Calculated properties

Crystal & Symmetry & System & Functional & Remark & Substitution energy [eV] \\
\hline
tetragonal ZrNb$_3$C$_2$N$_2$ & P4/mmm, #123 & titanium-on-zirconium substitution, 1 in 4 & r2SCAN meta-GGA & - & 0.1 \\
magnesium aluminate spinel & Fd$\bar{3}$m, #227 & lead-on-magnesium substitution, 1 in 8 & DFT (PBEsol) & doubtful: two programs disagree under PBEsol & 6.1 \\
trigonal TiNb$_3$C$_2$P$_2$ & P3m1, #156 & sulfur-on-phosphorus substitution (next to 3 Nb and 3 Ti), 1 in 8 & r²SCAN+SOC & doubtful: it includes the strain energy of another functional's geometry & -0.6 \\
CaF2-type platinum dialuminide & - & iridium-on-platinum substitution, 1 in 8 & DFT (PBEsol) & - & 0.7 \\
monoclinic ordered Ga$_{0.125}$Al$_{0.875}$P$_{0.875}$As$_{0.125}$ & Cm, #8 & tin-on-aluminum substitution (site 1 of 7), 1 in 14 & DFT (PBEsol) & - & 1.8 \\
cubic Hf$_3$Zn$_3$N & Fd$\bar{3}$m, #227 & gallium-on-zinc substitution (12-fold site), 1 in 12 & HSE06 hybrid DFT & - & -0.4 \\
2H-niobium diselenide & - & iodine-on-selenium substitution, 1 in 16 & MACE-MPA-0 (machine-learned potential) & doubtful: it includes the strain energy of another functional's geometry & 0.3 \\
tetragonal Hf$_2$NbPd$_9$ & P4/mmm, #123 & zirconium-on-hafnium substitution, 1 in 4 & PET-OMat-S (machine-learned potential) & - & 0.2 \\
Ti2Ni9Sb & P4/mmm & Si substituting for Sb, 1 in 4 & DFT-LDA & doubtful: it includes the strain energy of another functional's geometry & -1.5 \\
orthorhombic Ca$_2$Pt$_4$GaSi$_3$ & C222, #21 & indium-on-silicon substitution (5-fold site), 1 in 9 & r2SCAN meta-GGA & doubtful & 0.7 \\
orthorhombic ordered ZnS$_{0.25}$Se$_{0.5}$Te$_{0.25}$ & Amm2, #38 & indium-on-zinc substitution (next to 2 Se and 2 Te), 1 in 16 & r2SCAN meta-GGA & - & 1.8 \\
monoclinic indium niobate (InNbO$_4$) & P2/c, #13 & molybdenum-on-niobium substitution, 1 in 4 & BLYP & doubtful: it includes the strain energy of another functional's geometry & 3.1 \\